Computed values

With rev-vdW-DF2, we obtain for the reaction Hf(MeCp)(CH3)* → Hf(CH3)* + (MeCp)* on Si-terminated HfSi(210) (axes b < c < a) a Hf-C distance in the transition state (breaking bond) of 2.54 Å, a magnitude of the transition state's imaginary frequency (rigid slab) of 71 cm-1, a net Bader charge on the adsorbate in the transition state of -0.13 e and a zero-point correction to the forward barrier of -0.07 eV.